| formula | symmetry | system | functional | result |
|---|---|---|---|---|
| SnSe doped to 10^19 cm⁻³ with lithium, grown at 400 °C in 10^−2.5 bar of hydrogen with the anion chemical potential a fraction 1 of the way from the anion-poor to the anion-rich limit, and subsequently annealed at 275 °C | - | - | r²SCAN | decimal logarithm of the hole number density per cubic centimetre 19.76; log10 of the compensating charge density in cm⁻³ 12.29; log₁₀(solubility/cm⁻³) 19.83; solute supersaturation Δμ -0.143 eV |
| Cu/Ni3/Co1/Rh1/Zn1 at +2% strain | - | - | PBEsol | strain energy of the magnetic and capping layers 0.993 J m-2 |
| Li2PtSi3 | Cmcm | - | r2SCAN | density 5.54 g/cm3; energy relative to competing phases 158 meV/atom; crystal binding energy relative to isolated atoms 4.18 eV/atom; total DOS at the Fermi energy 0.22 per eV per atom |
| BMeCl(OCH2CF3), 375 °C | - | - | B3LYP-D3(BJ) saddle energies with OrbMol vibrations in transition-state theory and a hole-coating simulation | log10 of the exposure required for full coverage of the hole, in Pa·s 2.43; log10(coated area/total area) for the slower surface -2.42 |
| ZrPd₉H | Amm2 | spin polarisation off | r2SCAN | ΔH_f -0.35 eV/atom |
| Ba₅Nb₂O₁₀ | C2 | point defect Oᵢ | r2SCAN | binding energy of a single interstitial O atom 0.75 eV; relaxation volume of one O interstitial 6.1 Å^3; O-induced change in net cell magnetic moment (one atom added) 0.00 μB |
| LiZnGa9TeO18 | P3 | - | r2SCAN | ΔH_f -1.92 eV/atom |
| La₂PO₂ | P-1 | - | evGW0 from PBE | minimum vertical QP gap in eigenvalue-only self-consistent GW with fixed W (evGW0) 1.69 eV |